Simulation summary

We ran DFT (PBEsol) on GaFe5 (No. 12) (ε_[010] = +1.6%, uniaxial) and found that its lowest zone-centre optic mode frequency (negative when imaginary) is 128.3 1/cm.

We ran HSE06 hybrid DFT on ZnRh2Sr (No. 166) and found that its lowest zone-centre optic mode frequency (negative when imaginary) is 48.14 1/cm.

When SnCd2SSe2 (No. 156) (same cell size and shape as Cd2ZnSSe2) is calculated with r2SCAN meta-GGA, the lowest zone-centre optic mode frequency (negative when imaginary) is -48.91 1/cm.

We ran DFT (PBEsol) on SnTiHfO6 (No. 149) (pressurized to 4.5 GPa) and found that its lowest zone-centre optic mode frequency (negative when imaginary) is 63.05 1/cm, its direction-averaged optical dielectric constant is 5.579, its isotropically averaged refractive index n(λ → ∞) is 2.362 and its refractive index difference n_e − n_o is -0.226.

When Sn3Ge8Si (No. 156) (applied [11-20]–[0001] shear of +2.25%) is calculated with DFT (PBEsol), the lowest zone-centre optic mode frequency (negative when imaginary) is 31.49 1/cm.

When wurtzite zinc(II) oxide (biaxially strained by -1% in the (10-10) plane) is calculated with PBEsol+U, the lowest zone-centre optic mode frequency (negative when imaginary) is 97.18 1/cm.

When Au2Ca2AsP (No. 156) (applied [0001]–[11-20] shear of +1.8%) is calculated with DFT (PBEsol), the lowest zone-centre optic mode frequency (negative when imaginary) is 21.23 1/cm.

When ScRbCs2F6 (No. 225) (same cell size and shape as Cs2RbAlF6) is calculated with r2SCAN meta-GGA, the lowest zone-centre optic mode frequency (negative when imaginary) is -54.62 1/cm, the direction-averaged optical dielectric constant is 2.329, the isotropically averaged refractive index n(λ → ∞) is 1.526 and the refractive index difference n_e − n_o is 0.000.

When aluminium thiophosphate (No. 82) (biaxially strained by +1.5% in the (001) plane) is calculated with r2SCAN meta-GGA, the lowest zone-centre optic mode frequency (negative when imaginary) is 108.8 1/cm.

When Pd2TiMg (No. 225) is calculated with DFT (PBEsol), the lowest zone-centre optic mode frequency (negative when imaginary) is 101.8 1/cm.

We ran rVV10 on Tl2O2ClI (No. 25) (+3.6% (001) biaxial strain, out-of-plane dimension fixed) and found that its lowest zone-centre optic mode frequency (negative when imaginary) is 25.00 1/cm.

We ran DFT (PBEsol) on Al5Cu4Rh (No. 83) and found that its lowest zone-centre optic mode frequency (negative when imaginary) is 101.5 1/cm, its phonon-limited basal-plane resistivity at 300 K is 10.66 μΩ·cm, its ρ_ph(300 K) along c is 9.871 μΩ·cm, its λ is 0.327 and its electronic MFP λ_e (T = 300 K) is 15.72 nm.

We ran DFT (PBEsol) on ZnSe (R3m) (+2% biaxial strain in the (0001) plane, other dimensions held) and found that its lowest zone-centre optic mode frequency (negative when imaginary) is 43.66 1/cm.

We ran PET-MAD-S 1.6 (machine-learned potential) on ZnCuSr2 (No. 160) (ε_[11-20] = +1.2%, uniaxial) and found that its lowest zone-centre optic mode frequency (negative when imaginary) is 67.93 1/cm.

We ran r2SCAN meta-GGA on B4N2PAs (No. 156) (pressurized to 6 GPa) and found that its lowest zone-centre optic mode frequency (negative when imaginary) is 135.9 1/cm.

When D022 vanadium trialuminide (No. 139) (applied [100]–[001] shear of +4.5%) is calculated with r2SCAN meta-GGA, the lowest zone-centre optic mode frequency (negative when imaginary) is 227.2 1/cm.